HSE gives Al on Si's site next to Si on N's site in β-Si3N4 (P63/m) (remark: Al_Si–Si_N(+4) may not be converged; shallow levels aren't counted) a highest stable charge state of 4 e.
HSE predicts that the hydrogen interstitial in ordered Ge$_{0.3125}$Si$_{0.6875}$ (P1, #1) has a (+/-) charge transition level above the VBM of 0.54 eV and a (+/-) charge transition level below the CBM of 0.54 eV.
r²SCAN gives Cu$_{2}$ZnSnSeS$_{3}$(11-1) surface (P1, #1) (terminated by Se over CuZn, from the bulk band edges) an electron affinity (EA) of 5.20 eV.
r2SCAN with HSE06 band edges gives mercury-site lithium in ordered Mg$_{0.5}$Hg$_{0.5}$O (R-3m, #166) (remark: further charges may be stable) a number of unpaired spins in charge state 0 of 1 and a number of unpaired spins in charge state -1 of 0.00.
r2SCAN+rVV10 predicts that Rb$_{3}$BAs$_{2}$(001) surface (C2/c, #15) (terminated by Rb over As) has a surface energy σ of 0.32 J m⁻².
r²SCAN predicts that HfPtAl(10-10) surface (P-62c, #190) (terminated by Hf over Hf and 2 Pt) has an out-of-plane displacement of outer hafnium atoms (positive away from the slab centre) of -0.27 Å.
r2SCAN with HSE06 band edges predicts that a lutetium interstitial in lutetium aluminum garnet (LuAG) (under the most favorable growth conditions for the defect) (remark: further charges may be stable) has a defect formation energy E^f for a mid-gap Fermi level of 4.48 eV.
r2SCAN+rVV10 gives ordered MgSn$_{0.5}$Si$_{0.5}$As$_{2}$ (I-4, #82) a minimum silicon–arsenic bond distance d$_{min}$ of 2.35 Å, a minimum magnesium–arsenic bond distance d$_{min}$ of 2.59 Å and a minimum tin–arsenic bond distance d$_{min}$ of 2.61 Å.
r2SCAN with HSE06 band edges predicts that a thorium-on-rubidium antisite defect in Rb$_{4}$ThMo$_{4}$O$_{16}$ (C2/c, #15) (8f (0.11, 0.25, 0.21), growth conditions giving the lowest defect formation energy) (remark: further charges may be stable) has a defect formation energy E^f for a mid-gap Fermi level of 0.01 eV.
r²SCAN predicts that the (110) surface of Sc2MgSi2 (P4/mbm) (ending in half a plane of Mg over Sc) has an average surface stress (f$_{xx}$ + f$_{yy}$)/2 (positive in tension) of 1.2 N/m.
r²SCAN gives TiTa$_{2}$C$_{3}$(011) surface (Immm, #71) (terminated by C over Ta, C and Ta) an electron work function of 5.29 eV.
r2SCAN+rVV10 gives Sn$_{2}$Cl$_{3}$F (C2/m, #12) a hull distance of 108 meV/atom, a cohesion energy of 3.39 eV per atom, a crystallographic density D$_{x}$ of 3.83 g/cm³ and a formation energy with SOC of -1.418 eV per atom.